Calculated properties

We ran PBE on ordered Zn$_{0.75}$Cd$_{0.25}$Te [No. 215] and found that its atomic volume is 30.9 Å³/atom.
When a neutral Te-on-S antisite (site 3 of 6) in TaW3S6Te2 [P3m1] (36-atom cell, from the pure elements) is calculated with MACE-MPA-0 (machine-learned potential) (remark: doubtful: it includes the strain energy of another functional's geometry), the ΔE$_{f}$ is 1.74 eV.
We ran PBE on an InO$_{3}$Sc(0001) slab [No. 148] (thickness t = 4.8 Å) and found that its surface energy γ is 1.11 J/m².
When ordered ZnSe$_{0.4}$Te$_{0.6}$ [No. 8] is calculated with rSCAN, the theoretical largest E$_{g}$ near the Fermi energy is 1.086 eV and the theoretical energy separation between the highest filled and lowest empty states is 1.086 eV.
We ran PBE on a Ga$_{3}$Ta$_{2}$(100) slab [No. 83] (thickness t = 16.0 Å) and found that its mean nearest-neighbour (NN) spacing is 2.702 Å, its distance between the top and bottom atomic planes of the slab is 15.14 Å and its separation of the closest pair of atoms is 2.655 Å.
When an anti-CdI2-type OTi$_{2}$(10$\bar{1}$0) slab [No. 164] (thickness t = 12.9 Å) is calculated with PBEsol+U, the N(E) within ~0.2 eV of E$_{F}$ is 0.985 states/eV per atom.
When a neutral O vacancy (V$_{O}$) (site 6 of 6) in BaO$_{8}$PbS$_{2}$ [No. 26] (pure-element reservoirs, 24-atom supercell) is calculated with optB86b-vdW (remark: doubtful: it includes the strain energy of another functional's geometry), the ΔE$_{f}$ is 2.83 eV.
We ran r2SCAN on a CaGe$_{2}$Pd$_{2}$(100) slab [No. 139] (thickness t = 8.5 Å) and found that its mean nearest-neighbour (NN) spacing is 2.584 Å, its distance between the top and bottom atomic planes of the slab is 6.826 Å and its separation of the closest pair of atoms is 2.446 Å.
When an AsIn$_{5}$P$_{2}$Sb$_{2}$(010) slab [No. 8] (thickness t = 4.4 Å) is calculated with PBE+D3(BJ) (remark: doubtful: it includes the strain energy of another functional's geometry), the surface energy γ is 0.57 J/m².
We ran PBE on an InNi$_{4}$Sb(11$\bar{2}$0) slab [No. 187] (thickness t = 4.2 Å) and found that its workfunction is 4.47 eV.
We ran PBEsol on HfMgO$_{5}$Ti [No. 38] and found that its atomic volume is 12.2 Å³/atom.
We ran PET-OMat-S (machine-learned potential) on a neutral Al vacancy (V$_{Al}$) in AlCo [No. 123] (-0.5% biaxial (001) strain, 32-atom supercell, Al-rich conditions) and found that its ΔE$_{f}$ is 3.05 eV.
When HgPd$_{2}$Pt [No. 12] is calculated with PBE (remark: without LO-TO splitting), the top zone-centre optical mode is 189 cm⁻¹.
When ordered SiSe$_{1.5}$S$_{0.5}$ [No. 5] is calculated with r2SCAN (remark: doubtful: it includes the strain energy of another functional's geometry), the ΔE$_{mix}$ vs. I$\bar{4}$2d SiS$_{2}$ and I$\bar{4}$2d SiSe$_{2}$ is 5.420 meV atom⁻¹.
We ran rev-vdW-DF2 on a Ga(0001) slab [No. 166] (thickness t = 6.1 Å) and found that its N(E) within ~0.2 eV of E$_{F}$ is 0.413 states/eV per atom.
When a D022 Al$_{3}$Ta(100) slab [No. 139] (thickness t = 5.8 Å) is calculated with RPBE, the workfunction is 4.32 eV. In the lab, Al3Ta (phase not stated) shows a work function of 3 eV (1500 K, approximate).